Calculations on the point defect Si_Ga in In2GaAlSb4 (indium gallium aluminum antimonide) [P-4m2, tetragonal] (1 out of 4) with PW91 (remark: doubtful: it includes the strain energy of another functional's geometry) yield a substitution energy E_sub of 1.14 eV.
With DFT (r2SCAN), we obtain for zircon-type gadolinium orthovanadate a max. atomic spin moment ms of 6.887 Bohr magnetons.
Calculations on the (11-20) surface of ilmenite-type potassium metaantimonate (film thickness 5.4 Å) with DFT (PBE) (remark: doubtful: it includes the strain energy of another functional's geometry) yield a surface energy σ of 0.57 J m-2.
With PBE+D3(BJ), we obtain for Ta3NbN4Br4 [P3m1, trigonal] an E_f of -0.52 eV atom⁻¹.
With HSE06@PBE, we obtain for the (11-20) surface of Ga2CS [R3m, rhombohedral] (film thickness 3.5 Å) a computed band-gap energy of 2.34 eV.
Calculations on the (11-20) surface of Ga2Al2As3Sb [R3m, rhombohedral] (film thickness 10.4 Å) with DFT-LDA yield an EA of 4.36 eV.
Calculations on Al substituting for Mg in Cd3MgS2Se2 [Cmm2] (1 in 4) with DFT (r2SCAN) yield a cell parameter a of 8.414 Å, a unit cell dimension b of 8.461 Å, a unit cell dimension c of 5.958 Å, a ⟨d⟩ from the doped site to its 4 NNs of 2.360 Å and a ΔV_atom/V_atom of 0.295 %.
Calculations on the (11-20) surface of GaAl4P5 (gallium aluminum phosphide) [R3m, rhombohedral] (film thickness 7.8 Å) with SCAN (remark: doubtful: it includes the strain energy of another functional's geometry) yield a surface energy σ of 1.02 J m-2.
With DFT (r2SCAN), we obtain for the (111) surface of LaBi3 [Pm-3m] (5.8 Å film) a work function of 3.84 eV.
With PET-MAD-S 1.6 (machine-learned potential), we obtain for the (111) surface of Mo [Im-3m] (5.4 Å film) a surface energy σ of 3.15 J m-2. In the lab, Mo (bcc, Im-3m) shows a mean surface energy of 2.2 J/m².
With DFT-LDA, we obtain for the (11-20) surface of CaFI [P63/mmc] (5.5 Å film) an ionization potential (IP) of 5.76 eV.
With DFT (PBEsol), we obtain for SnSi2 (tin silicide) [I4/mmm, tetragonal] a N(E) within ~0.4 eV of EF of 0.440 states/eV per atom.
Calculations on the (010) surface of BiSbSeTe2 [Cm] (4.2 Å film) with LAK yield an EA of 3.43 eV.
Calculations on an atomically thin sheet of W3Te2S4 with Stillinger-Weber (force field) yield a frequency of the highest optical mode at Γ in the computed cell of 477.0 cm^-1.
Calculations on the point defect Ga_W (next to 3 S and 3 Se) in WMoSSe3 [P3m1, trigonal] (1 out of 6) with PBE+D3(BJ) yield a substitution energy E_sub of 3.76 eV.
With DFT-LDA, we obtain for In5GaAs5P [Pm, monoclinic] a density ρ of 5.569 g/cc, an average nearest-neighbor distance ⟨dNN⟩ of 2.525 Å, a cell parameter a of 7.271 Å, a unit cell dimension b of 4.191 Å, a unit cell dimension c of 10.27 Å and a lattice parameter β (conventional cell) of 90.08 deg.
Calculations on the neutral point defect V_W (next to 3 S and 3 Se) in W2S2SeTe [P3m1, trigonal] (24-atom supercell) with r2SCAN+D3(BJ) (remark: doubtful) yield a total spin moment per cell of 0.435 Bohr magnetons and a max. atomic spin moment ms of 0.069 Bohr magnetons.
With PBEsol+D3(BJ), we obtain for the (11-20) surface of Al2CS [R3m, rhombohedral] (film thickness 8.7 Å) (remark: doubtful: it includes the strain energy of another functional's geometry) a surface energy σ of 1.58 J m-2.
With DFT (PBE), we obtain for the neutral point defect V_Mg in half-Heusler MgPtSb (24-atom supercell) a mean outward relaxation of the nearest neighbours around the defect of 0.055 Å and a largest displacement magnitude among host-lattice atoms of 0.055 Å.
With rev-vdW-DF2, we obtain for an atomically thin sheet of Ni2Cl3Br [C2/m, monoclinic] (1L nanosheet) an ionization potential (IP) of 6.39 eV.
With PBE+D3(BJ), we obtain for an atomically thin sheet of SnPtS4 (tin platinum sulfide) [P2/m, monoclinic] (3-layer) an EA of 4.90 eV.
With DFT (PBE), we obtain for the (100) surface of Li3Ga2AlO6 [C2/m] (12.9 Å film) an ionization potential (IP) of 5.25 eV.
Calculations on LaFe2Si2 (lanthanum iron silicide) [I4/mmm, tetragonal] with DFT-LDA (remark: doubtful: it includes the strain energy of another functional's geometry) yield an E_f of -0.70 eV atom⁻¹.
Calculations on the (010) surface of HfTiNbN3 [Imm2] (8.7 Å film) with vdW-DF yield a work function of 2.57 eV.
Calculations on the neutral point defect Ta_i in Na2TaNbO6 (sodium tantalum niobium oxide) [R3, rhombohedral] (40-atom supercell) with AM05 yield a total spin moment per cell of 1 Bohr magnetons and a max. atomic spin moment ms of 0.583 Bohr magnetons.
Calculations on the point defect In_Ge (site 6 of 11) in Ge11Si3 [P1, triclinic] (1 out of 22) with r2SCAN+rVV10 yield a computed maximum gap around the Fermi energy of 0.207 eV and a computed energy of the lowest unoccupied state relative to the highest occupied state of 0.000 eV.
With HSE06@PBE, we obtain for an atomically thin sheet of In2SeS [P3m1, trigonal] (3-layer) (remark: doubtful) an EA of 4.65 eV.
With DFT (PBEsol), we obtain for the (11-20) surface of GaAlAsSb [P3m1, trigonal] (film thickness 8.4 Å) an EA of 3.95 eV.
Calculations on Zn substituting for Ga (site 1 of 3) in Ga3Al2As5 [Cm] (1 in 9) with DFT (r2SCAN) yield a cell parameter a of 6.946 Å, a unit cell dimension b of 4.012 Å, a unit cell dimension c of 16.50 Å, a ⟨d⟩ from the doped site to its 4 NNs of 2.443 Å and a ΔV_atom/V_atom of -0.222 %.
Calculations on antiperovskite Ca3PbO with DFT (r2SCAN) yield an arithmetic mean of the Voigt and Reuss shear moduli of 49.69 GPa, a Young's modulus (Voigt–Reuss–Hill average) of 115.9 GPa, a C11 of 115.0 GPa, a C12 of 29.36 GPa, a C44 of 54.89 GPa and a VRH Poisson's ratio of 0.166.
Calculations on ZrSnS2Se2 [Cm, monoclinic] with PBE+D3(BJ) yield a cell parameter a of 13.30 Å, a unit cell dimension b of 3.700 Å, a unit cell dimension c of 6.534 Å, a density ρ of 5.034 g/cc, an average nearest-neighbor distance ⟨dNN⟩ of 2.603 Å and a lattice parameter β (conventional cell) of 117.5 deg.
With DFT-LDA, we obtain for the (001) surface of B27 titanium monosilicide (film thickness 9.8 Å) an average nearest-neighbor distance ⟨dNN⟩ of 2.429 Å, a film thickness t from the outermost nuclear positions of 9.039 Å and a min. internuclear distance of 2.350 Å.